α-quartz GeO2 (P3121), Hf on Ge's site next to interstitial H, in its lowest form at each charge | hybrid DFT (HSE06) (remark: not checked against measurements) | lowest eigenvalue of the elastic dipole tensor in charge state +1, with the Fermi level at the VBM (positive for lattice expansion) 0.5 eV | middle principal elastic dipole moment at charge +1, Fermi level at VBM (sign convention: positive expands the crystal) 3.5 eV | maximum principal elastic dipole, charge +1, EF − E_VBM = 0 (positive for expansion) 5.7 eV
diamond cubic elemental silicon, (Na_i + Au_Si) complex, most stable geometry for each charge state | DD-r2SCAN (remark: the spin is unsure) | lowest eigenvalue of the elastic dipole tensor in charge state +1, with the Fermi level at the VBM (positive for lattice expansion) 3.6 eV | middle principal elastic dipole moment at charge +1, Fermi level at VBM (sign convention: positive expands the crystal) 10.6 eV | maximum principal elastic dipole, charge +1, EF − E_VBM = 0 (positive for expansion) 17.0 eV
alpha-beryllium monoxide, (F_O + B_Be) complex, most stable geometry for each charge state | DFT (r2SCAN) (remark: not checked against measurements) | lowest eigenvalue of the elastic dipole tensor in charge state -1, with the Fermi level at the VBM (positive for lattice expansion) 3.7 eV | middle principal elastic dipole moment at charge -1, Fermi level at VBM (sign convention: positive expands the crystal) 17.8 eV | maximum principal elastic dipole, charge -1, EF − E_VBM = 0 (positive for expansion) 23.3 eV
c-diindium trioxide, (F_i + Ga_In) complex, most stable geometry for each charge state | DD-r2SCAN (remark: not checked against measurements) | lowest eigenvalue of the elastic dipole tensor in charge state -1, with the Fermi level at the VBM (positive for lattice expansion) -6.0 eV | middle principal elastic dipole moment at charge -1, Fermi level at VBM (sign convention: positive expands the crystal) -1.5 eV | maximum principal elastic dipole, charge -1, EF − E_VBM = 0 (positive for expansion) 0.8 eV
rhombohedral lanthanum aluminium oxide, (Mg_Al + F_O) complex, most stable geometry for each charge state | DD-r2SCAN (remark: rough, as the host's stress is far from linear; the supercell may bias an open shell's anisotropy; not checked against measurements) | lowest eigenvalue of the elastic dipole tensor in charge state +1, with the Fermi level at the VBM (positive for lattice expansion) 2.6 eV | middle principal elastic dipole moment at charge +1, Fermi level at VBM (sign convention: positive expands the crystal) 12.5 eV | maximum principal elastic dipole, charge +1, EF − E_VBM = 0 (positive for expansion) 13.7 eV
wurtzite gallium mononitride (P6_3mc), (Si_Ga + Cd_Ga) complex, most stable geometry for each charge state | hybrid DFT (HSE06) (remark: not checked against measurements) | lowest eigenvalue of the elastic dipole tensor in charge state +1, with the Fermi level at the VBM (positive for lattice expansion) 1.1 eV | middle principal elastic dipole moment at charge +1, Fermi level at VBM (sign convention: positive expands the crystal) 3.4 eV | maximum principal elastic dipole, charge +1, EF − E_VBM = 0 (positive for expansion) 7.6 eV
4H-carborundum, interstitial H atom neighboring vanadium substituting for Si, most stable geometry for each charge state | hybrid DFT (HSE06) (remark: not checked against measurements) | P_min (q = 0), lowest principal value of the elastic dipole tensor Pij (P > 0 for expansion) 6.0 eV | intermediate principal elastic dipole component, charge 0 (sign convention: positive = expansive) 13.9 eV | elastic dipole tensor, max. principal value (q = 0, > 0 for expansion) 14.4 eV
wurtzite AlN (P63mc), Hf on Al's site next to a vacancy of N, in its lowest form at each charge | DFT (r2SCAN) (remark: not checked against measurements) | lowest eigenvalue of the elastic dipole tensor in charge state -1, with the Fermi level at the VBM (positive for lattice expansion) 1.8 eV | middle principal elastic dipole moment at charge -1, Fermi level at VBM (sign convention: positive expands the crystal) 11.1 eV | maximum principal elastic dipole, charge -1, EF − E_VBM = 0 (positive for expansion) 15.1 eV
theta-aluminum(III) oxide, (Mg_Al + Hf_Al) complex, most stable geometry for each charge state | DD-r2SCAN (remark: the supercell may bias an open shell's anisotropy; not checked against measurements) | lowest eigenvalue of the elastic dipole tensor in charge state +1, with the Fermi level at the VBM (positive for lattice expansion) 18.7 eV | middle principal elastic dipole moment at charge +1, Fermi level at VBM (sign convention: positive expands the crystal) 24.8 eV | maximum principal elastic dipole, charge +1, EF − E_VBM = 0 (positive for expansion) 27.3 eV
monoclinic ZrO2 (P21/c), Ga on Zr's site next to Ge on Zr's site, in its lowest form at each charge | DFT (r2SCAN) (remark: not checked against measurements) | lowest eigenvalue of the elastic dipole tensor in charge state -3, with the Fermi level at the VBM (positive for lattice expansion) 0.2 eV | middle principal elastic dipole moment at charge -3, Fermi level at VBM (sign convention: positive expands the crystal) 9.0 eV | maximum principal elastic dipole, charge -3, EF − E_VBM = 0 (positive for expansion) 17.8 eV
cubic indium monophosphide (F-43m), point defect Au_In, most stable geometry for each charge state | DD-r2SCAN | lowest eigenvalue of the elastic dipole tensor in charge state -1, with the Fermi level at the VBM (positive for lattice expansion) -7.0 eV | middle principal elastic dipole moment at charge -1, Fermi level at VBM (sign convention: positive expands the crystal) -2.0 eV | maximum principal elastic dipole, charge -1, EF − E_VBM = 0 (positive for expansion) -2.0 eV
monoclinic hafnium(IV) oxide, (Ta_Hf + S_O) complex, most stable geometry for each charge state | DD-r2SCAN (remark: the supercell may bias an open shell's anisotropy; not checked against measurements) | P_min (q = 0), lowest principal value of the elastic dipole tensor Pij (P > 0 for expansion) -4.3 eV | intermediate principal elastic dipole component, charge 0 (sign convention: positive = expansive) 4.9 eV | elastic dipole tensor, max. principal value (q = 0, > 0 for expansion) 19.6 eV
cubic diamond (carbon), (S_C + Mg_C) complex, most stable geometry for each charge state | DFT (r2SCAN) | lowest eigenvalue of the elastic dipole tensor in charge state +1, with the Fermi level at the VBM (positive for lattice expansion) 16.9 eV | middle principal elastic dipole moment at charge +1, Fermi level at VBM (sign convention: positive expands the crystal) 58.3 eV | maximum principal elastic dipole, charge +1, EF − E_VBM = 0 (positive for expansion) 58.3 eV
low quartz (silicon(IV) oxide), (N_O + Ge_Si) complex, most stable geometry for each charge state | DD-r2SCAN (remark: the supercell may bias an open shell's anisotropy; not checked against measurements) | lowest eigenvalue of the elastic dipole tensor in charge state +1, with the Fermi level at the VBM (positive for lattice expansion) -1.0 eV | middle principal elastic dipole moment at charge +1, Fermi level at VBM (sign convention: positive expands the crystal) 1.7 eV | maximum principal elastic dipole, charge +1, EF − E_VBM = 0 (positive for expansion) 2.5 eV
CuAu-I ordered InGaAs2 (P-4m2), Sc on Ga's site, an ordered alloy, in its lowest form at each charge | hybrid DFT (HSE06) (remark: not checked against measurements) | P_min (q = 0), lowest principal value of the elastic dipole tensor Pij (P > 0 for expansion) 3.2 eV | intermediate principal elastic dipole component, charge 0 (sign convention: positive = expansive) 5.2 eV | elastic dipole tensor, max. principal value (q = 0, > 0 for expansion) 5.2 eV
hexagonal La2O3 (P-3m1), Ge on La's site next to N on O's site, in its lowest form at each charge | hybrid DFT (HSE06) (remark: not checked against measurements) | P_min (q = 0), lowest principal value of the elastic dipole tensor Pij (P > 0 for expansion) -5.8 eV | intermediate principal elastic dipole component, charge 0 (sign convention: positive = expansive) -5.7 eV | elastic dipole tensor, max. principal value (q = 0, > 0 for expansion) 3.5 eV